Calculations on a (100)-oriented Li₂AgSb surface (Cmcm, no. 63) (thickness t = 12.1 Å) with revPBE+D3(BJ) yield a computed bandgap energy of 0.41 eV.